When CaCoRuSi$_{2}$ [I$\bar{4}$m2] (vacancy: Co) is calculated with r2SCAN, with the LDA for the positron, unrelaxed, the positron lifetime τ(V_Co) is 192 ps.